DFT-r2SCAN predicts that an O atom (bonded to 3 In; to 4 In without the defect; 3.98 Å from the defect) at an O vacancy (charge +2; the missing O was bonded to 3 In; nearest metals In at 2.1 Å, In at 2.5 Å, In at 3.3 Å, In at 3.4 Å and In at 3.5 Å) in non-crystalline In2O3 (remark: such values missed their lab check; a learned potential made the glass; includes a lasting rearrangement of the glass; the sign means little, as η is near 1) has a quadrupole coupling C_Q of ¹⁷O of 2.73 MHz and a field-gradient asymmetry η of 0.96.
HSE06 on r2SCAN geometries gives an O atom (bonded to 4 Zn; 3.57 Å from the defect) at an O vacancy (charge +2; the missing O was bonded to 4 Zn; nearest metals Zn at 2.1 Å, Zn at 2.3 Å, Zn at 2.3 Å, Zn at 2.4 Å and Zn at 2.9 Å) in amorphous Ga-Zn oxide (Ga:Zn = 1:5) (remark: such values missed their lab check; a learned potential made the glass) a quadrupole coupling C_Q of ¹⁷O of -1.26 MHz.
DFT-r2SCAN gives an O atom (neighbours Ga at 1.83 Å (which has 4 O), Zn at 2.05 Å (5 O), Zn at 2.20 Å (5 O), In at 2.27 Å (6 O); 3.55 Å from the defect) at an O vacancy (charge +2; the missing O was bonded to 1 In, 2 Ga and 1 Zn; nearest metals In at 2.4 Å, Ga at 2.5 Å, Zn at 2.5 Å, Ga at 2.7 Å and Ga at 3.3 Å) in amorphous InGaZnO4 of low density (5.53 g/cm³) (remark: such values missed their lab check; a learned potential made the glass) a quadrupole coupling C_Q of ¹⁷O of -3.60 MHz and a field-gradient asymmetry η of 0.33.
DFT-r2SCAN gives an O atom (bonded to 1 Ga and 2 Zn; to 1 Ga and 3 Zn without the defect; 1.59 Å from the defect) at interstitial H (charge +1; as a hydroxyl; nearest metals Zn at 2.5 Å, In at 2.5 Å, Ga at 2.6 Å, Zn at 2.7 Å and Zn at 3.0 Å) in a-In–Ga–Zn–O with cation ratio In:Ga:Zn = 5:1:6 (remark: such values missed their lab check; a learned potential made the glass; includes a lasting rearrangement of the glass) a quadrupole coupling C_Q of ¹⁷O of 2.58 MHz and a field-gradient asymmetry η of 0.71.